- V<sub>2</sub>CrS<sub>6</sub> (P-1, #2), molybdenum substitutional on chromium (Mo<sub>Cr</sub>), 1 in 4: LDA N(E) within ~0.4 eV of E<sub>F</sub> 0.518 states/eV per atom, spin polarization near E<sub>F</sub> -7.30 %, M<sub>tot</sub> per cell 5.055 μB, highest spin magnetic moment among all atomic sites 2.164 μB
- Co<sub>2</sub>ZrSi<sub>2</sub> (I4/mmm, #139), molybdenum substitutional on cobalt (MoCo), 1 in 10: r²SCAN N(E) within ~0.4 eV of E<sub>F</sub> 0.596 states/eV per atom
- LaNiIn (P31m, #157), palladium substitutional on nickel (PdNi) (6-fold site), 1 in 9: HSE06 N(E) within ~0.4 eV of E<sub>F</sub> 0.564 states/eV per atom
- Ca<sub>5</sub>Sn<sub>2</sub>Sb (Fmmm, #69), zinc substitutional on tin (ZnSn), 1 in 8: r²SCAN+SOC N(E) within ~0.4 eV of E<sub>F</sub> 0.394 states/eV per atom
- TaNi6Ga (P4/mmm), W substituting for Ta, 1 in 4: LDA (remark: doubtful: the average over energy may be far from the value at the Fermi level itself, and can even change the other way) N(E) within ~0.4 eV of E<sub>F</sub> 0.452 states/eV per atom
- TiNb2Si2 (P4/mbm), Ge substituting for Si, 1 in 12: r²SCAN-L N(E) within ~0.4 eV of E<sub>F</sub> 0.372 states/eV per atom
- MnFe<sub>5</sub> (P6/mmm, #191): PBEsol+SOC N(E) within ~0.4 eV of E<sub>F</sub> 1.506 states/eV per atom
- RhAl<sub>2</sub> (P-62m, #189), palladium substitutional on rhodium (PdRh) (site 1 of 2), 16.7% Pd: optB88-vdW N(E) within ~0.4 eV of E<sub>F</sub> 0.280 states/eV per atom
- TaZn<sub>2</sub>Al<sub>5</sub> (C2/m, #12), nickel substitutional on zinc (NiZn), 25% Ni: HSE12+SOC N(E) within ~0.4 eV of E<sub>F</sub> 0.252 states/eV per atom
- Hf<sub>2</sub>CrN<sub>3</sub> (Immm, #71): HSE06 N(E) within ~0.4 eV of E<sub>F</sub> 0.190 states/eV per atom, spin polarization near E<sub>F</sub> -3.25 %, highest spin magnetic moment among all atomic sites 2.880 μB
- Mg2Rh (Cmcm): r²SCAN+D3(BJ)-ATM N(E) within ~0.4 eV of E<sub>F</sub> 0.281 states/eV per atom
- Zr2InGa2 (P4/mbm): vdW-DF3-opt2 N(E) within ~0.4 eV of E<sub>F</sub> 0.491 states/eV per atom
- Ta<sub>5</sub>VC<sub>3</sub> (P3m1, #156), neutral antisite vanadium on the tantalum sublattice (site 3 of 5), 36-atom cell: r²SCAN N(E) within ~0.4 eV of E<sub>F</sub> 0.324 states/eV per atom
- La<sub>2</sub>Zn<sub>2</sub>Al<sub>3</sub> (P2<sub>1</sub>/m, #11): r²SCAN+SOC N(E) within ~0.4 eV of E<sub>F</sub> 0.504 states/eV per atom
- V<sub>2</sub>CS (R-3m, #166), iodine substitutional on sulfur (I<sub>S</sub>), 1 in 7: GGA-PBEsol N(E) within ~0.4 eV of E<sub>F</sub> 0.698 states/eV per atom
- VMo<sub>2</sub>NbSe<sub>8</sub> (P-6m2, #187): LDA (remark: doubtful) N(E) within ~0.4 eV of E<sub>F</sub> 0.392 states/eV per atom, spin polarization near E<sub>F</sub> -4.60 %